We ran DFT-r2SCAN on the (010) surface of Sb2 Se5 Sn2 (Cm) (11.8 Å film) (remark: doubtful: it includes the strain energy of another functional's geometry) and found that its surface formation energy is 0.07 J/m^2. We ran PET-OMat-S (machine-learned potential) on a neutral Se vacancy in SrMgSe2 (R-3m) (under -1.5% of biaxial strain in the (0001) plane ({111} on the underlying cubic axes), 28-atom cell, from the pure elements) and found that its E_f is 4.28 eV.